First-principles data

When Ba₆Se₃Te₂S in #12 is calculated with HSE06 hybrid DFT, the V/N is 38.3 A^3/atom.

We ran DFT (PBEsol) on W₃Mo₃Al₂ in #155 and found that its average DOS within approximately ±0.2 eV of the Fermi level is 0.442 states/eV per atom, its Voigt–Reuss–Hill shear modulus is 139.5 GPa, its isotropic Young's modulus in the Voigt–Reuss–Hill (VRH) scheme is 353.7 GPa, its stiffness matrix element C11 is 431.9 GPa, its stiffness matrix element C12 is 155.0 GPa and its stiffness matrix element C13 is 174.8 GPa.

We ran r2SCAN meta-GGA on Rb₃AuI₄ in #65 and found that its E_form is -1.34 eV atom⁻¹.

We ran DFT (PBEsol) on NaBiTe₂ in #166 and found that its lowest optical-branch frequency at the BZ center (negative for an imaginary mode) is 72.95 cm^-1.

We ran DFT (PBEsol) on AuAsO₂ in #11 ((001) plane strained biaxially by +1.6%) and found that its distance from Au to its farthest first-shell neighbor is 2.056 Å and its (001) out-of-plane strain is -1.886 %.

We ran DFT-LDA on ZnSnAsSb in #160 and found that its E_form is -0.01 eV atom⁻¹.

When CsRb2Bi3Te2SSe3 in Cm is calculated with r2SCAN meta-GGA, the highest Γ-point phonon frequency of the simulation cell is 211.9 cm^-1 and the mixing energy relative to Cs₃Bi₃Te₂SSe₃ and Rb₃Bi₃Te₂SSe₃ in the Cm structure is 2.381 meV per atom.

We ran DFT (PBEsol) on Sr₂CN₂BrI in #8 and found that its E_form is -1.42 eV atom⁻¹.

When Ru2AlP in P4/mmm is calculated with vdW-DF2, the V/N is 14.0 A^3/atom.

When Al3NPAs in P3m1 (+2% uniaxial strain along [1-100]) is calculated with PET-OMAD-S (machine-learned potential) (remark: without LO-TO splitting), the highest phonon wavenumber at q = 0 (without LO–TO splitting) is 676 cm^-1.

When Sc2AlN3 in C2/m is calculated with r2SCAN+rVV10, the V/N is 10.4 A^3/atom.

When Cd₂Hg₄STe₅ in #156 (+0.5% uniaxial strain parallel to [11̄00]) is calculated with r2SCAN+SOC, the V/N is 33.6 A^3/atom.

We ran mBJ on InAl₂PAs₂ in #119 (-1% uniaxial strain parallel to [110]) and found that its theoretical energy gap is 1.99 eV.

When LaYTa₂O₈ in #3 ((001) plane strained biaxially by -1.2%) is calculated with DD-RSH-CAM, the theoretical energy gap is 6.83 eV.

When InGa7Se6S2 in P3m1 (-2% uniaxial strain along [11-20]) is calculated with r2SCAN+D3(BJ)-ATM, the theoretical Eg^dir is 1.575 eV.

When Sr2ZnO3 in Immm is calculated with r2SCAN+D3(BJ) (remark: doubtful), the hole effective mass mh* harmonically averaged over directions is 1.030 m_e.